First-principles data

amorphous Ru60Al15N25 (melt-quenched) was studied in LDA on PBEsol geometries (remark: its elements have begun to separate, so it may depend on the cell's size; a learned potential made the glass), where its DOS at the Fermi level equals 0.72 states/(eV atom).
Co(Me-amd)2 adsorbed on Co/Si-terminated CoSi(100) precovered with 2.6 N(CH3)2 per nm² (1.56 nm² cell, Me-amd: N,N'-dimethylacetamidinate) was studied in rev-vdW-DF2 (remark: this method missed its lab check on clean surfaces), where its adsorption energy E_ads (negative = bound) equals -2.72 eV and its change in adsorbate binding energy from the clean surface (positive = weakened, negative = strengthened) equals 2.14 eV.
In randomly substituted for Cu in cubic Cu (space group Fm-3m, cubic) (N_defects/N_sites = 25.0/100) was studied in r²SCAN on PBEsol geometries (remark: the lattice partly rebuilt itself on relaxing; a cell changed shape, which a film might not allow), where its N(EF) equals 0.29 states/(eV atom).
Within HSE06 on r²SCAN+rVV10 geometries, Pca2₁ HfO2 with 6.25% Ce on the cation sites ((001)-oriented film at +3% epitaxial strain, biaxial, one Hf30Ce2O64 special quasirandom structure, uniform switching through the Pbcm phase, oxygen ions passing through the cation planes) (remark: not checked against measurements) is found to have a ferroelectric switching barrier of 214.9 meV per formula unit.
Within hybrid DFT (HSE06), a missing In atom near the Al2O3/InP(001) interface, In-terminated on the InP side (depth 0.2 Å into InP from interface 1 (top cation-terminated InP(001)/Al2O3 interface), bonded to 3 O and 2 P) (remark: one site in one model; a metastable level; includes a wider rearrangement of the stack; not converged with the cell's size; this method missed its lab check) is found to have an ε(0/-1) − E_VBM, InP of 0.99 eV, an energy from the 0/-1 defect transition level up to the InP CBM of 0.33 eV, a 0/-1 trap level above the valence band edge of amorphous Al2O3 of 2.71 eV and a depth of the (0/-1) defect level below the conduction band edge of amorphous Al2O3 of 2.73 eV.
Within LAK on r²SCAN+rVV10 geometries, 2H-WS2 (P63/mmc) substitutionally doped with nitrogen to 3.7×10²⁰ cm⁻³ (1% of the sulfur sites) (layered crystal in bulk form, neutral dopant superlattice, r2SCAN+rVV10 cell parameters of the undoped host, SOC excluded) (remark: not checked against measurements) is found to have a VBM energy of the doped crystal relative to the pristine VBM, after alignment at the host cores of 0.105 eV, a fraction of spectral weight preserved at the valence band edge of 87 %, a N character at the top of the valence band of 3.5 %, a CBM shift upon doping, with host-core alignment of 0.030 eV, a Bloch character retained by the conduction band edge of 97 % and a CBM weight on N of 0.1 %.
Within r²SCAN+rVV10//rev-vdW-DF2, the reaction Al(EtCp)Cl2* → AlCl2* + (EtCp)* on Al-terminated Ni2Al3(10-11) (remark: this method puts whole depositions too far uphill) is found to have a reaction energy for separately adsorbed reactants and products of -0.20 eV.
Within LAK on r²SCAN geometries, an O atom (bonded to 4 In; 2.98 Å from the defect) at an O vacancy holding two H (charge +2; as one H on metal and a hydroxyl; the missing O was bonded to 2 In and 1 Zn; nearest metals Zn at 1.9 Å, In at 2.3 Å, In at 2.5 Å, Zn at 2.7 Å and In at 3.4 Å) in a-InZnO (In:Zn = 5:1) (remark: such values missed their lab check; a learned potential made the glass) is found to have a ¹⁷O QCC (C_Q) of -2.22 MHz.
substitutional CO on the Se site in freestanding single-layer 1T-PtSe2 was studied in r²SCAN+rVV10 + spin-orbit coupling (remark: such values missed their lab check), where its (+1/0) donor level above the valence band equals -0.13 eV, its (+1/0) donor level below the conduction band equals 1.52 eV, its vacuum-referenced (+1/0) charge transition level equals -5.88 eV, its (0/-1) acceptor level above the valence band equals 0.99 eV, its (0/-1) acceptor level below the conduction band equals 0.41 eV and its vacuum-referenced (0/-1) charge transition level equals -4.76 eV.
An O atom (in C12H10Co2O6; bonded to C; one of 4 alike) of reacted dicobalt hexacarbonyl tert-butylacetylene (rearranged) on bare, unpassivated (-111) surface of the monoclinic polymorph of ZrO2 (adsorption density 0.75 nm⁻²) was studied in r²SCAN+rVV10 (remark: other products may be lower), where its d_O-C equals 1.15 angstrom and its height relative to the topmost heavy atom of the surface before adsorption equals 2.1 angstrom.
a-In-Ga-Zn-O (In:Ga:Zn = 2:1:3) containing an H_i defect (realization no. 3 of the 162-atom cell, electron chemical potential at the CBM, atomic reference ½H2) was studied in DFT (r2SCAN) (remark: a learned potential made the glass; the activation energy is too high, to judge by measurements), where its sum of the lowest formation energy and the long-range migration barrier, charge +1 equals -0.01 eV.
The band of the scissor of NH2 bonded to Hf (mixed with the scissor of NH2 bonded to Hf and Si; 3 modes per cell) at the reacting site before the step N-H* + N-Hf(NH2)3* → (N)2Hf(NH2)2* + NH3 (earlier: HfCl4 binds at N-H and loses Cl as HCl, then NH3 replaces the grafted group's Cl with NH2, releasing HCl (three times)) on β-Si3N4(0001) functionalized with NH2 at 6.0/nm² and NH at 6.0/nm² (1.5 nm² surface cell) was studied in r²SCAN+rVV10 (remark: such values missed their lab check in r2SCAN+rVV10), where its intensity-weighted band centre (harmonic) equals 1545 cm-1 and its harmonic wavenumber after deuteration (H → D) equals 1141 cm-1.